crystal & system & functional & remark & electronic energy of the singlet state with respect to the triplet state [eV] \\
\hline
gaseous Fe(CO)3(CNMe) & name: tricarbonyl(methyl isocyanide)iron & r²SCAN-D4//ωB97X-D3(BJ) & a ground state's spin is unsure & 0.21 \\
gaseous RhCl4⁻ & triplet, anion of: rhodium tetrachloride & PBE0-D3(BJ)//ωB97X-D3(BJ) & - & 0.34 \\
gaseous NiHCl & name: chlorohydridonickel & PBE0-D3(BJ)//ωB97X-D3(BJ) & the singlet is spin-contaminated, so the true gap may differ much & 0.53 \\
gaseous Si(nPr)⁻ & triplet, anion of: propylsilicon & ωB97M-V//ωB97X-D3(BJ) & the singlet is spin-contaminated, so the true gap is probably about twice this & 0.24 \\
gaseous CuI2⁺ & triplet, cation of: copper diiodide & r²SCAN-D4//ωB97X-D3(BJ) & the singlet is spin-contaminated, so the true gap is probably about twice this; a ground state's spin is unsure & 0.14 \\
gaseous PdCl⁺ & triplet, cation of: palladium monochloride & r²SCAN-D4//ωB97X-D3(BJ) & the singlet is spin-contaminated, so the true gap is probably about twice this & 0.16 \\
gaseous Bi(OtBu) & name: (tert-butoxo)bismuth & r²SCAN-D4//ωB97X-D3(BJ) & the singlet is spin-contaminated, so the true gap is probably about twice this & 0.27 \\
gaseous Se(iPr)⁺ & triplet, cation of: isopropylselenium & PBE0-D3(BJ)//ωB97X-D3(BJ) & the singlet is spin-contaminated, so the true gap is probably about twice this & 0.38 \\
gaseous V(NMe2)2⁺ & triplet, cation of: bis(dimethylamido)vanadium & ωB97M-V//ωB97X-D3(BJ) & the singlet is spin-contaminated, so the true gap is probably about twice this & 0.49 \\
gaseous Mo(O2CH)3⁺ & triplet, cation of: tris(formato)molybdenum & ωB97M-V//ωB97X-D3(BJ) & the singlet is spin-contaminated, so the true gap is probably about twice this & 0.38 \\
gaseous Sn(OEt)⁻ & triplet, anion of: ethoxotin & B2GP-PLYP-D3(BJ)//ωB97X-D3(BJ) & the singlet is spin-contaminated, so the true gap is probably about twice this & 0.22 \\
gaseous MoCl3(PMe3)⁺ & triplet, cation of: trichloro(trimethylphosphine)molybdenum & ωB97M-V//ωB97X-D3(BJ) & the singlet is spin-contaminated, so the true gap is probably about twice this & 0.35 \\
gaseous MoCl2(OH)⁺ & triplet, cation of: dichloro(hydroxo)molybdenum & r²SCAN-D4//ωB97X-D3(BJ) & the singlet is spin-contaminated, so the true gap is probably about twice this & 0.22 \\
gaseous Zr(OH)⁻ & triplet, anion of: hydroxozirconium & r²SCAN-D4//ωB97X-D3(BJ) & the singlet is spin-contaminated, so the true gap is probably about twice this & 0.14 \\
gaseous CuO2⁻ & triplet, anion of: copper dioxide & r²SCAN-D4//ωB97X-D3(BJ) & the singlet is spin-contaminated, so the true gap is probably about twice this & 0.35 \\
gaseous Sn(OtBu)⁻ & triplet, anion of: (tert-butoxo)tin & B2GP-PLYP-D3(BJ)//ωB97X-D3(BJ) & the singlet is spin-contaminated, so the true gap is probably about twice this & 0.21 \\
gaseous ReOF & name: fluorooxorhenium & B2GP-PLYP-D3(BJ)//ωB97X-D3(BJ) & the singlet is spin-contaminated, so the true gap is probably about twice this & 0.35 \\